Computed values

Within RPA@r2SCAN, Sc₂RhZn in Fm3̄m is found to have a formation energy of -0.7 eV per atom.

Within SCAN+rVV10, LiBiS₂ in R3̄m is found to have a formation energy of -0.7 eV per atom.

ordered Sn₀.₁Ge₀.₃Si₀.₆ in I4̄m2 was studied in r²SCAN, where its formation energy equals 0.1 eV per atom.

Ta₂NbWC₂ in P3m1 was studied in MS-B86bl, where its formation energy equals -0.4 eV per atom.